Calculated properties

crystal	space group	case	theory	computed smallest direct gap [eV]
AgCd2AlSe4	I-42m, no. 121	(100) surface, slab thickness = 15.0 Å	HSE06	1.859